Computed values

r2SCAN+rVV10 run on MnBiSe3 (space group P21/m) finished: electrons per atom (filled shells, Bi 6s) = 2.0, band centre from the Fermi level (filled shells, Bi 6s) = -10.79 eV, electrons per atom (filled shells, Bi 6p) = 2.3, electrons per atom (filled shells, Mn 3d) = 5.3, band centre from the Fermi level (filled shells, Mn 3d) = -3.54 eV, electrons per atom (filled shells, Se 4p) = 4.6
r²SCAN run on Au4Ag4Ca3 (space group Immm) finished: electrons per atom (filled shells, Ag 4d) = 9.9, band centre from the Fermi level (filled shells, Ag 4d) = -4.76 eV, electrons per atom (filled shells, Au 5d) = 9.8, band centre from the Fermi level (filled shells, Au 5d) = -4.57 eV
r²SCAN run on SrPdAl4 (space group Cmcm) finished: electrons per atom (filled shells, Pd 4d) = 9.3, band centre from the Fermi level (filled shells, Pd 4d) = -4.27 eV, electrons per atom (filled shells, Al 3p) = 2.2, band centre from the Fermi level (filled shells, Al 3p) = -2.85 eV
r²SCAN run on SnIn4Zn3Ba2 (space group P-4m2) finished: electrons per atom (filled shells, Ba 5p) = 6.0, band centre from the Fermi level (filled shells, Ba 5p) = -13.82 eV, electrons per atom (filled shells, Zn 3d) = 10, band centre from the Fermi level (filled shells, Zn 3d) = -7.38 eV, electrons per atom (filled shells, In 5s) = 1.4, band centre from the Fermi level (filled shells, In 5s) = -5.41 eV
r²SCAN run on Sr2ScPt4Ge3 (space group P-4m2) finished: electrons per atom (filled shells, Ge 4p) = 3.1, band centre from the Fermi level (filled shells, Ge 4p) = -3.57 eV
r²SCAN run on Zn2AuMg5 (space group I4/mcm) finished: electrons per atom (filled shells, Au 5d) = 9.8, band centre from the Fermi level (filled shells, Au 5d) = -5.09 eV, electrons per atom (filled shells, Zn 3d) = 10, band centre from the Fermi level (filled shells, Zn 3d) = -7.76 eV
r²SCAN run on ZnAuAgSc (space group F-43m) finished: electrons per atom (filled shells, Zn 3d) = 10, band centre from the Fermi level (filled shells, Zn 3d) = -7.47 eV
r²SCAN run on Au13Ag3 (space group Amm2) finished: electrons per atom (filled shells, Ag 4d) = 9.9, band centre from the Fermi level (filled shells, Ag 4d) = -4.59 eV, electrons per atom (filled shells, Au 5d) = 9.8, band centre from the Fermi level (filled shells, Au 5d) = -4.28 eV
r²SCAN run on AlScMnS4 (space group Imma) finished: electrons per atom (filled shells, Mn 3d) = 5.3, band centre from the valence band top (filled shells, Mn 3d) = -2.91 eV, electrons per atom (filled shells, Sc 3d) = 1.6, electrons per atom (filled shells, Al 3p) = 1.6, electrons per atom (filled shells, S 3p) = 4.9, band centre from the valence band top (filled shells, S 3p) = -3.35 eV
r²SCAN run on Ti4PbCa3O12 (space group Pm) finished: electrons per atom (filled shells, O 2p) = 5.0, band centre from the valence band top (filled shells, O 2p) = -2.78 eV
r²SCAN run on bismuth zinc titanate (Bi2ZnTiO6) (space group I4mm) finished: electrons per atom (filled shells, Ti 3d) = 2.0, band centre from the valence band top (filled shells, Ti 3d) = -3.53 eV, electrons per atom (filled shells, O 2p) = 5.0, band centre from the valence band top (filled shells, O 2p) = -2.88 eV
r²SCAN run on InPdLa (space group Pnma) finished: electrons per atom (filled shells, In 5s) = 1.1, band centre from the Fermi level (filled shells, In 5s) = -5.87 eV, electrons per atom (filled shells, In 5p) = 2.1, band centre from the Fermi level (filled shells, In 5p) = -2.37 eV